Computed values

Formula & Space group & Method & States at the Fermi level [per eV per atom] \\
\hline
HfRu2IrB & P4/mmm & r2SCAN meta-GGA & 0.26 \\
tetragonal Pd$_{3}$CoLa$_{2}$Ge$_{4}$ & P4mm, no. 99 & r2SCAN meta-GGA & 0.61 \\
triclinic Ag$_{2}$RuLa$_{8}$C & P$\bar{1}$, no. 2 & r2SCAN meta-GGA & 0.88 \\
PaCu4Si3 & P4/mmm & r2SCAN meta-GGA & 0.48 \\
CoIrP & F-43m & r2SCAN meta-GGA & 0.35 \\
cubic Tl$_{3}$Ca & Pm$\bar{3}$m, no. 221 & r2SCAN meta-GGA & 0.48 \\
orthorhombic CuNi$_{2}$ & Immm, no. 71 & r2SCAN meta-GGA & 1.15 \\
tetragonal ZnPtIrTi & I$\bar{4}$m2, no. 119 & r2SCAN meta-GGA & 0.31 \\
tetragonal Zr$_{5}$Sc$_{4}$ & I4/mmm, no. 139 & r2SCAN meta-GGA & 1.35 \\
MnRhCuAu & I-4m2 & r2SCAN meta-GGA & 0.56 \\
monoclinic AgPt$_{3}$B & C2/m, no. 12 & r2SCAN meta-GGA & 0.32 \\
hexagonal Cu & P6/mmm, no. 191 & r2SCAN meta-GGA & 0.29 \\
cubic AlZnAgCa & F$\bar{4}$3m, no. 216 & r2SCAN meta-GGA & 0.32 \\
monoclinic Rh$_{2}$La$_{3}$Ca$_{2}$ & C2/m, no. 12 & r2SCAN meta-GGA & 0.63 \\
TiNiSb & F-43m & r2SCAN meta-GGA & 0.73 \\
Cr5Mn & C2/m & r2SCAN meta-GGA & 0.55 \\